Co2ZrSi2 (space group I4/mmm), -1% biaxial strain in the (001) plane; r²SCAN; mean density of states in a window of roughly ±0.2 eV centred on E$_F$ 0.406 states/eV per atom
ZnSnSeTe (space group R3m); GGA-PBE (remark: doubtful); lattice parameter c 26.50 Å; average nearest-neighbor distance at the 6-coordinate Zn site 3.276 Å
SnSi$_2$O$_6$ (space group #5), +1% uniaxial strain parallel to [100]; LDA; E$_{strained}$ − E$_{unstrained}$ 0.170 meV/atom; tension-positive uniaxial stress 0.338 GPa
ZnSn$_5$O$_6$ (space group #8); PBE+D3(BJ); volume 17.3 Å^3/atom
TaNbMo3 (space group Cm), +2% uniaxial strain along [010]; PW91; mean density of states in a window of roughly ±0.2 eV centred on E$_F$ 0.552 states/eV per atom
2H-copper gallium oxide (space group #194); LDA; Voigt–Reuss–Hill shear modulus 66.83 GPa; Hill-averaged Young's modulus 178.9 GPa; C$_{13}$ 121.8 GPa; C$_{33}$ 549.0 GPa; C$_{44}$ 32.21 GPa
CdZn$_2$SSe$_2$ (space group #8), +0.5% uniaxial strain parallel to [100]; HSE06@PBE; calculated E$_{gap}$ 1.85 eV
Zn$_4$ZrP$_2$As$_2$ (space group #123), biaxially strained by +1% in the (001) plane; GGA-PBEsol; unit cell dimension a 3.937 Å; lattice parameter c 11.31 Å; theoretical density 5.350 g/cm^3; average nearest-neighbor distance 2.462 Å; shortest Zn–neighbor distance in the first coordination shell 2.353 Å; maximum distance from Zn to its first-shell neighbors 2.784 Å
HgZnSeTe (space group #156); GGA-PBE; volume 30.0 Å^3/atom
SnPtS$_3$Se (space group #156); PBE+D3(BJ); unit cell dimension a 3.646 Å; lattice parameter c 11.01 Å; theoretical density 6.406 g/cm^3; average nearest-neighbor distance 2.511 Å; shortest Pt–neighbor distance in the first coordination shell 2.410 Å; maximum distance from Pt to its first-shell neighbors 2.416 Å
InAlN2 (space group P3m1), P3m1 order with 38% unlike pairs; GGA-PBE; ΔE relative to the P3m1 ordered structure (25% unlike pairs) -0.316 meV/atom
BaCa$_2$Sb$_2$ (space group #164); GGA-PBEsol; calculated minimum direct energy gap 1.426 eV